{"formula": "ordered HgS0.25Se0.25Te0.5", "sg": "#121", "case": "-2.4% axial strain in the [110] direction", "xc": "BEEF-vdW", "remark": "without LO-TO splitting", "highest zone-center phonon [cm-1]": 206}
{"formula": "ordered Sn0.0625Ge0.75Si0.1875", "sg": "#156", "xc": "PET-MAD-S 1.6 (machine-learned potential)", "remark": "without LO-TO splitting", "highest zone-center phonon [cm-1]": 394}
{"formula": "PbSi3Ge4", "sg": "#160", "xc": "r2SCAN", "remark": "without LO-TO splitting", "highest zone-center phonon [cm-1]": 393}
{"formula": "ordered MgZnSn0.5Si0.5O4", "sg": "#12", "xc": "r2SCAN", "remark": "without LO-TO splitting", "highest zone-center phonon [cm-1]": 711}
{"formula": "TaNb2SiC4", "sg": "#156", "xc": "r2SCAN", "remark": "without LO-TO splitting", "highest zone-center phonon [cm-1]": 708}
{"formula": "VMoF6", "sg": "R-3", "case": "+1.5% uniaxial strain along [11-20]", "xc": "r2SCAN", "remark": "without LO-TO splitting", "highest zone-center phonon [cm-1]": 529}
{"formula": "potassium copper iridium hydride K2CuIrH6", "sg": "#164", "xc": "LDA+SOC", "remark": "without LO-TO splitting", "highest zone-center phonon [cm-1]": 1953}
{"formula": "intermetallic ScRhPdCd", "sg": "#216", "case": "in the ScRhNiCd lattice", "xc": "HSE06", "remark": "without LO-TO splitting", "highest zone-center phonon [cm-1]": 236}
{"formula": "lanthanum aluminum fluoride LaAlF6", "sg": "#225", "xc": "r2SCAN", "remark": "without LO-TO splitting", "highest zone-center phonon [cm-1]": 634}
{"formula": "Pb2GeS2Se", "sg": "#139", "xc": "PET-MAD-S 1.6 (machine-learned potential)", "remark": "without LO-TO splitting", "highest zone-center phonon [cm-1]": 177}
{"formula": "tin zinc selenide SnZn4Se5", "sg": "#82", "xc": "MACE-MPA-0 (machine-learned potential)", "remark": "without LO-TO splitting", "highest zone-center phonon [cm-1]": 190}
{"formula": "intermetallic CoPdNi4", "sg": "#65", "case": "+0.75% (001) biaxial strain", "xc": "PBEsol", "remark": "without LO-TO splitting", "highest zone-center phonon [cm-1]": 276}